DFT results

In7GaSe4S4 (P3m1), +3% biaxial strain in the (0001) plane, other dimensions held | GW (G₀W₀@r²SCAN) | calculated minimum direct energy gap: 1.145 eV